DFT results

| crystal | symmetry | case | functional | calculated largest energy gap near the Fermi level [eV] | calculated electronic gap between occupied and empty levels [eV] | experimental value |
|---|---|---|---|---|---|---|
| cubic SrTiO3 | Pm-3m | La substituting for Sr, 1 in 8 | r²SCAN | 2.486 | 0.000 | undoped SrTiO3 (perovskite, Pm-3m): band gap = 3.25 eV (indirect) |
| LiH | I4/mmm, #139 | substitutional Mn on the Li site (MnLi), under -1% of biaxial strain in the (001) plane, 1 in 27 | GGA-PBEsol | 1.781 | 0.756 | - |